Calculated properties

compound & case & theory & Zr(central)–O(leaving) Wiberg index & central Zr atomic charge (IAO) [e] & intrinsic atomic orbital (IAO) charge of the departing oxygen [e] \\
\hline
second TS in HCl-induced cleavage of the Zr-O bond of Zr(OSiH3)2(OH)-OSiH3 in water (cluster model of an Zr silicate) & 3 further explicit waters, etchant at 1 mol/L, its parts already together, a path on which the metal first binds the new group; at this point: 3 H transfers & ωB97M-V/SMD//B3LYP-D4 & 0.53 & 1.63 & -0.97 \\